Within r2SCAN with HSE06 band edges, Mg on a lattice site in cubic diamond (carbon) (remark: an unsure finite-size correction; the host's gap may be too narrow) is found to have a (2-/1-) level relative to the valence band maximum of 3.14 eV and a (2-/1-) level's depth below the conduction band minimum of 2.16 eV.
Within r2SCAN, an In atom (neighbours O at 2.12, 2.14, 2.22, 2.23, 2.24 and 2.29 Å; nearest metal Ga at 3.03 Å; 3.29 Å from the defect) at interstitial H (charge +1; as a hydroxyl; nearest metals Ga at 2.4 Å, In at 2.5 Å, Ga at 2.7 Å, Ga at 2.8 Å and In at 3.2 Å) in amorphous oxide with a metal composition of In:Ga:Zn = 2:2:1 (remark: such values missed their lab check, which had only other elements; a learned potential made the glass; the sign means little, as η is near 1) is found to have a ¹¹⁵In nuclear quadrupole coupling constant (C_Q) of 120 MHz and a quadrupolar asymmetry parameter η$_{Q}$ of 0.90.
The etch step CH3F(g) → CH3 (on 1 N) + F (on 1 Si) (CH3F breaking its C-F bond) on clean β-Si$_{3}$N$_{4}$(0001) surface (1.50 nm² surface cell) was studied in transition-state theory on RPBE//r2SCAN+rVV10 (remark: not checked against measurements; a lower path may exist; the surface is metastable, as it has a lower form), where its log₁₀[r(1 Torr, 250 °C)/s⁻¹] for reaction from the gas phase (r per free site) equals -0.8, its log₁₀[r(1 Torr, 600 °C)/s⁻¹] for reaction from the gas phase (r per free site) equals 0.5, its common logarithm of the rate coefficient in s⁻¹ for crossing the barrier from the adsorbed state at 25 °C equals 2.3, its common logarithm of the rate coefficient in s⁻¹ for crossing the barrier from the adsorbed state at 250 °C equals 6.7 and its common logarithm of the rate coefficient in s⁻¹ for crossing the barrier from the adsorbed state at 600 °C equals 9.1.
Within ωB97X-D3(BJ), gaseous Ir(OMe)2⁺ (singlet, cation of: dimethoxoiridium) is found to have an Ir–O interatomic distance (central atom to ligand) of 1.709 Å and a θ(O–Ir–O) of 179 °.
Within ωB97M-V//ωB97X-D3(BJ), gaseous Nb(NtBu)Cl2 (name: (tert-butylimido)dichloroniobium) is found to have a Nb 4d character of the vertically ionized orbital of 72 %, a Nb 5s character of the vertically ionized orbital of 20 %, a share of the vertical-ionization hole orbital not accounted for by the isolated atoms' occupied shells of 5 % and a r$_{rms}$ (ionized orbital, vertical ionization) of 1.4 Å.
the gas-phase dissociation Ni(MeCp)(allyl)⁺ (rearranged) → Ni(allyl) + MeCp⁺ was studied in ωB97M-V//ωB97X-D3(BJ) (remark: not checked against measurements; a ground state's spin is unsure), where its dissociation energy D_0 equals 5.09 eV.
Within r2SCAN+rVV10, layered hexagonal (held flat) Zn0.67Mg0.33O with Ga on 12.5% of the cation sites and compensating vacancies on 6.25% of the cation sites (stress-free, one quasi-random Zn23Mg16Ga6O48 cell) is found to have a crystal volume per cation-sublattice site of 21.92 Å³ and a c/a of 1.254.
Within r2SCAN, the P6₃mc phase of GaN with 1.39% of its gallium atoms replaced by beryllium (6.1×10²⁰ cm⁻³) (neutral dopants in a periodic supercell, undoped r2SCAN lattice parameters) (remark: not checked against measurements) is found to have a mean linear strain ε$_{lin}$ if the fixed-cell constraint were released of -0.145 %, a strain along the c axis if the cell were allowed to relax of -0.106 %, a fractional change in lattice spacing normal to c if the supercell were relaxed of -0.165 %, a linear lattice strain per unit dopant concentration of -2.38 Å³ and a theoretical shift in band-gap energy when only the dopants' lattice strain is included of 0.027 eV.
Within ωB97M-V//ωB97X-D3(BJ), the gas-phase reaction e + HfCl$_{3}$(OAc) → HfCl$_{2}$(OAc) + Cl⁺ + 2e (remark: not checked against measurements) is found to have a 0 K thermochemical threshold energy of 18.19 eV.
the gas-phase reaction Zr(vinyl)(OMe)3 → ZrH(OMe)3 + C2H2 was studied in ωB97M-V//PBE0-D3(BJ) (remark: not checked against measurements), where its Δ‡H at 298 K (one step) equals 189.8 kJ/mol, its one-step activation free energy at 298 K and 1 bar equals 191 kJ/mol, its one-step activation free energy at 500 K and 1 bar equals 191 kJ/mol and its one-step activation free energy at 700 K and 1 bar equals 191 kJ/mol.
carbon interstitial at the Σ75 asymmetric grain boundary (3 -4 0)/(2 -11 10) in face-centered cubic iridium, misorientation angle 52.2° (stability rank 19 (of 160 sites, from the most stable down) by ML interatomic potential, 0.9 solute atoms per nm² of area) was studied in PBEsol (remark: not checked against measurements), where its segregation energy relative to the most stable bulk Ir site (negative = bound) equals -1.21 eV.
A pair made of an interstitial F atom and a Hf dopant on a Si site in alpha-quartz silicon(IV) oxide (charge -1, atom: Hf with 4 O at 1.95 to 2.00 Å and 1 F at 2.00 Å, part of the defect) was studied in PBEsol ΔSCF on r2SCAN geometries (remark: such values missed their lab check, which had only other elements; the frozen core may make Hf's shifts 10 to 20% too large), where its Hf 4f core-level binding energy shift relative to substitutional Hf on the Si site in charge state 0 equals -1.37 eV.
Within RPBE//r2SCAN+rVV10, the etch step F2(g) → F (on a further Si and a further Ge) + F (on its neighbour Ge), with the surface's Si-Ge parted (the first reaction of F2 near the Ge-Ge back bond of (*Ge)2(*SiF)GeF) on (100)-(2×1) Si$_{0.5}$Ge$_{0.5}$ with one F on each dimer atom (1.22 nm² surface cell) (remark: not checked against measurements; one random arrangement of the alloy) is found to have an adsorption energy before reaction (negative if bound) of 0.18 eV and a reaction energy relative to the separated reactants of -4.16 eV.
NiI2 adsorbed on Si-terminated NiSi2(111) was studied in optB88-vdW//rev-vdW-DF2 (remark: the same calculation in rev-vdW-DF2 missed its lab check), where its adsorbate binding energy (negative = attractive) equals -3.56 eV and its ΔE$_{f}$ (vs. Ni(s), HI(g), H$_{2}$(g)) equals -2.83 eV.
Within ωB97M-V//r2SCAN+rVV10, the reaction C4H10O3P* + H2O → BuPO3H2 + OH* at a full inhibitor layer of butylphosphonic acid (bound by BuPO3H2 + OH* → PC4H10O3* + H2O; 3.3 per nm²) on a-HfO$_{2}$ with an OH site density of 6.7 sites/nm² (1.19 nm² supercell) (remark: r2SCAN+rVV10 missed its lab check on layers' densities and losses; one patch of a glass that a learned potential made) is found to have a reaction energy to the adsorbed products, relative to the separated reactants of -0.06 eV, a ΔE$_{r}$ for non-interacting reactants going to non-interacting products of 2.32 eV and an E$_{des}$ of the gaseous product of 2.38 eV.
gaseous AlCl(NiPr2) (name: chloro(diisopropylamido)aluminium) was studied in r2SCAN-D4//ωB97X-D3(BJ) (remark: not checked against measurements), where its vertical ionization energy equals 7.84 eV, its adiabatic ionisation energy equals 6.25 eV, its vertical EA equals 1.05 eV, its adiabatic EA equals 1.53 eV and its VDE of the anion equals 1.97 eV.
An O atom (bonded to C, and to Si of the surface; O-C 1.26 Å, O-surface Si 1.81 Å) of intact adsorbed Mo(CO)6 on bare NiSi(010), in the setting Pnma, whose b is the shortest axis (coverage 0.89 per nm²) was studied in PBEsol ΔSCF on r2SCAN+rVV10 geometries (remark: not checked against measurements; the thin slab distorts; the surface is metastable, as it has a lower form; at best metastable, as a reacted form is lower; a bond of the surface opens), where its O 1s XPS chemical shift (work function of the adsorbate-free surface added) from O bound to C in gas-phase molybdenum hexacarbonyl equals -2.51 eV.
An O atom (bonded to 1 In and 3 Zn at 1.95 to 2.29 Å) in indium zinc oxide (amorphous, 2 In per 1 Zn) (quenched, defect-free, sample ID 2) was studied in HSE06 on r2SCAN geometries (remark: such values missed their lab check; a learned potential made the glass), where its nuclear quadrupole coupling constant C_Q of ¹⁷O equals -2.63 MHz.
Within PBEsol on HSE06 geometries, interstitial H next to interstitial O in monoclinic ZrO2 (space group P21/c) (charge 0, spin 1/2, about C1 symmetry, nucleus: Zr with 8 O at 2.06 to 2.36 Å, 4.26 Å from the atom with the most spin) (remark: this charge is never the stable one; the isotropic part lacks core polarization) is found to have a ⁹¹Zr dipolar hyperfine term T (A∥ = a$_{iso}$ + 2T) of -2.43 MHz.
A W dopant on an Al site in ordered In$_{0.75}$Al$_{0.25}$As (space group P-43m) (ordered alloy) was studied in r2SCAN+rVV10 with HSE06 band edges (remark: a further charge may be stable), where its lowest stable defect charge state equals 0.00 e.
Within r2SCAN with semicore states, an O atom (bonded to 4 In at 2.16 to 2.23 Å) in amorphous oxide with a metal composition of In:Ga:Zn = 5:1:3 (quenched, defect-free, sample ID 2) (remark: such values missed their lab check; a learned potential made the glass) is found to have a nuclear quadrupole coupling constant C_Q of ¹⁷O of 2.42 MHz.
An O atom (bonded to 2 In and 1 Zn; to 2 In and 2 Zn without the defect; 3.55 Å from the defect) at an O vacancy (charge +2; the missing O was bonded to 1 In and 2 Zn; nearest metals Zn at 2.2 Å, In at 2.6 Å, Zn at 2.9 Å, Zn at 3.2 Å and In at 3.2 Å) in amorphous In-Ga-Zn oxide (In:Ga:Zn = 3:1:2) was studied in r2SCAN (remark: such values missed their lab check; a learned potential made the glass; the sign means little, as η is near 1), where its nuclear quadrupole coupling constant C_Q of ¹⁷O equals -2.72 MHz and its quadrupolar asymmetry parameter η$_{Q}$ equals 0.92.
A Mo dopant on an Al site in zinc-blende aluminum monophosphide (space group F-43m) (1 × 10^20 defects per cm^3, each with charge +1 and 2 unpaired electrons, no phonon scattering by free carriers) was studied in PBEsol (partly with r2SCAN force constants) + T-matrix and Boltzmann transport (remark: the same calculation in r2SCAN missed its lab check on dopants that give free carriers; the defect's scattering is probably a little low; leaves out scattering by the defect's spin or reorientation), where its average defect scattering rate of 1 THz phonons from the force-constant difference alone equals 0.074 ns⁻¹, its average defect scattering rate of 1.5 THz phonons from the force-constant difference alone equals 0.44 ns⁻¹, its average defect scattering rate of 2 THz phonons from the force-constant difference alone equals 1.7 ns⁻¹, its average defect scattering rate of 3 THz phonons from the force-constant difference alone equals 18 ns⁻¹, its average defect scattering rate of 4 THz phonons from the force-constant difference alone equals 49 ns⁻¹ and its average defect scattering rate of 6 THz phonons from the force-constant difference alone equals 47 ns⁻¹.
The initial uptake of SiH4 with no inhibitor on bare Si0.5Ge0.5(100), with buckled dimers (p(2×2)) versus amorphous SiO2 with 4.1 OH per nm² (precursor pressure of 10 Pa) was studied in transition-state theory on rev-vdW-DF2//r2SCAN+rVV10 (no better than guessing on published processes) (remark: this method missed its lab check on sticking probabilities; first steps on ideal surfaces, not a film's selectivity; one patch of a glass that a learned potential made; the slab has a lower form; this approach missed its lab check on selectivity), where its log10 of the uptake rate on bare SiGe over that on SiO2 (400 °C) equals 7.3.